Simulation summary

r²SCAN+rVV10 gives C7H9NO (space group Pc) an electron effective mass of 4.30 m_e.
r²SCAN predicts that KNa$_3$Cd$_4$F$_{12}$ (space group Im$\bar{3}$, No. 204) has an electron effective mass of 0.51 m_e.